* dipotassium peroxide (KO) (Cmce, no. 64), (1 1 0) face, film 7.2 angstroms in thickness: PBEsol+D3(BJ) (remark: doubtful: it includes the strain energy of another functional's geometry) surface formation energy 0.58 J m⁻²
* Ti$_{6}$Ga$_{2}$P (P-62m, no. 189), aluminum substituting for gallium, 1 in every 6 substituted: r2SCAN+SOC energy of substitution 0.54 eV
* TiFeAs (P-62m, no. 189): DFT-r2SCAN density of states within about 0.4 eV of the Fermi energy 0.732 states/eV per atom
* Mg4La2PtAg (Amm2), neutral Ag vacancy, 32-atom cell, from the pure elements: DFT-r2SCAN defect formation energy 1.10 eV
* Au$_{3}$Sn$_{2}$Bi$_{2}$ (C2/m, no. 12), arsenic substituting for bismuth, 25% As substitution: DFT-HSE06 density of states within about 0.4 eV of the Fermi energy 0.358 states/eV per atom
* W$_{6}$Si$_{3}$CN$_{2}$ (P2, no. 3): DFT-PBEsol E$_{form}$ -0.07 eV/atom
* MnFe$_{2}$PdNi$_{2}$(1 1 0) surface (P4/mmm, no. 123), film 5.5 angstroms in thickness: DFT-r2SCAN surface formation energy 2.00 J m⁻²
* BaZn$_{2}$InSn(1 0 0) surface (P4/nmm, no. 129), film 9.3 angstroms in thickness: DFT-r2SCAN average nearest-neighbor distance 2.892 Å, film thickness measured between the outermost atomic centers 7.277 Å, minimum nearest-neighbour distance 2.640 Å
* WPdNi2Ge2 (P4mm), neutral B interstitial, 24-atom cell: DFT-PBEsol density of states within about 0.4 eV of the Fermi energy 0.636 states/eV per atom
* Ca$_{3}$Ga$_{4}$Al$_{2}$ (C2/m, no. 12), neutral oxygen in an interstitial position, 27 atoms per supercell, pure elements as reference: DFT-PBEsol defect formation energy -4.19 eV
* RbLiSe (P4/nmm, no. 129), neutral lithium-on-selenium antisite, 24 atoms per supercell: DFT-HSE06 (remark: doubtful: the moment doesn't fit the electron count, so bands are partly filled on this k-mesh) calculated max. energy gap near E$_{F}$ 1.213 eV, calculated energy separation between the highest filled and lowest empty states 0.000 eV, total spin magnetic moment of the cell 0.750 μ_B, largest local magnetic moment (spin contribution) 0.021 μ_B
* VNi(1 1 0) surface (P4/nmm, no. 129), film 10.4 angstroms in thickness: MVS density of states within about 0.2 eV of the Fermi energy 0.964 states/eV per atom
* Zr$_{5}$Ag(1 0 1) surface (P4/mmm, no. 123), film 6.1 angstroms in thickness: DFT-HSE06 density of states within about 0.2 eV of the Fermi energy 1.048 states/eV per atom
* Na$_{2}$Li$_{2}$PbSb$_{2}$(10-11) surface (R-3m, no. 166), film 8.4 angstroms in thickness: DFT-PBEsol calculated smallest direct gap 0.516 eV
* cobalt distannide (CoSn$_{2}$) (I4/mcm, no. 140), iridium substituting for cobalt, 1 in every 8 substituted: r2SCAN+rVV10 density of states within about 0.4 eV of the Fermi energy 0.456 states/eV per atom
* Ca4Te3Se (Pm-3m), neutral Te vacancy, 32-atom cell: HISS calculated max. energy gap near E$_{F}$ 1.897 eV, calculated energy separation between the highest filled and lowest empty states 0.970 eV
* Ta$_{4}$ScV$_{7}$ (Cmm2, no. 35), near configuration: DFT-PBEsol (remark: doubtful: the average over energy may be far from the value at the Fermi level itself, and can even change the other way) density of states within about 0.4 eV of the Fermi energy 1.299 states/eV per atom
* manganese monoselenide (MnSe) (P4/nmm, no. 129), bismuth substituting for selenium, 1 in every 16 substituted: r2SCAN+rVV10 a-axis length 4.197 Å, lattice constant c 5.362 Å, avg. dopant–NN distance (4 neighbors) 2.826 Å, volume change per atom 1.442 %
* TiAu$_{2}$Zn$_{2}$(0 0 1) surface (Cmcm, no. 63), film 6.5 angstroms in thickness: DFT-HSE06 density of states within about 0.2 eV of the Fermi energy 0.381 states/eV per atom
* Co$_{3}$Cu$_{2}$Al$_{2}$(11-20) surface (R3m, no. 160), film 3.9 angstroms in thickness: N12 (remark: doubtful: it includes the strain energy of another functional's geometry) surface formation energy 1.84 J m⁻²
* Mg$_{2}$Au$_{9}$Ag (P4/mmm, no. 123), neutral silver vacancy, 48 atoms per supercell, pure elements as reference: SevenNet-l3i5 (machine-learned potential) defect formation energy 0.54 eV
* gamma-gallium monoselenide, rhenium substituting for selenium (site 2 of 2), 1 in every 14 substituted: rVV10 (remark: doubtful: differences from other cells or methods may come from unequal k-meshes, smearings or other settings) largest local magnetic moment (spin contribution) 1.970 μ_B
* Nb$_{6}$Mo$_{5}$Mn(0 0 1) surface (Immm, no. 71), film 20.2 angstroms in thickness: DFT-r2SCAN surface formation energy 2.76 J m⁻²
* MgZr$_{3}$Pt$_{2}$PdAl$_{2}$(0 1 0) surface (Amm2, no. 38), film 18.6 angstroms in thickness: DFT-HSE06 (remark: doubtful: it includes the strain energy of another functional's geometry) surface formation energy 2.20 J m⁻²
* Ga$_{2}$AlSb$_{3}$(1 0 0) surface (Cmc2$_{1}$, no. 36), film 6.5 angstroms in thickness: DFT-r2SCAN calculated band-gap energy 0.85 eV
* HPbOI, P substituting for O in a sheet, 16.7% P: TASK calculated energy separation between the highest filled and lowest empty states 0.000 eV
* RhNiCuGa(1 1 0) surface (F-43m, no. 216), film 8.2 angstroms in thickness: DFT-r2SCAN calculated band-gap energy 0.00 eV
* Be$_{4}$Zn$_{3}$CdS$_{2}$Te$_{6}$ (Fmm2, no. 42): MACE-MPA-0 (machine-learned potential) E$_{form}$ -0.47 eV/atom
* Ti$_{4}$Ga$_{2}$AlGe$_{5}$ (C2, no. 5), niobium substituting for titanium (12-fold site), 1 in every 16 substituted: DFT-r2SCAN a-axis length 5.232 Å, lattice parameter b 5.232 Å, lattice constant c 14.22 Å, avg. dopant–NN distance (12 neighbors) 2.922 Å, volume change per atom 0.142 %
* PdZnF$_{4}$ (I-4, no. 82), neutral fluorine self-interstitial, 24 atoms per supercell: DFT-PBEsol calculated max. energy gap near E$_{F}$ 0.402 eV, calculated energy separation between the highest filled and lowest empty states 0.402 eV
* LiRuO$_{3}$ (C2/m, no. 12), neutral oxygen vacancy (site 1 of 2), 30 atoms per supercell, pure elements as reference: DFT-r2SCAN defect formation energy 2.99 eV
* Cs$_{2}$Cd$_{2}$OSe$_{2}$ (C2/m, no. 12), phosphorus substituting for selenium, 1 in every 8 substituted: DFT-PBEsol calculated max. energy gap near E$_{F}$ 1.137 eV, calculated energy separation between the highest filled and lowest empty states 0.000 eV